HoCo4B4 (P42/nmc): theory against experiment

Lattice constant a: calculated: PBE 4.996 Å | measured: 5.02 Å (298 K)
Lattice constant c: calculated: PBE 6.96 Å | measured: 7.003 Å (298 K)